Within LDA, NbAu2 [P6/mmm] is found to have a density of states within about 0.4 eV of the Fermi level of 0.347 states/eV per atom.

Within PBEsol, Mn4Zn3GaPb4 [Amm2] (remark: not the ground state) is found to have a density of states within about 0.4 eV of the Fermi level of 0.580 states/eV per atom, a spin polarisation near the Fermi level of -24.57 %, a shear modulus (Hill average) of 43.21 GPa, a Young's modulus (Hill average) of 107.7 GPa, a largest spin moment on one atom of 2.434 μB and a Poisson's ratio (Hill average) of 0.246.

Within r²SCAN, WRh3 [P63/mmc] is found to have a density of states within about 0.4 eV of the Fermi level of 0.683 states/eV per atom.

Sn2SiC [Cm] was studied in HSE06, where its density of states within about 0.4 eV of the Fermi level equals 0.083 states/eV per atom.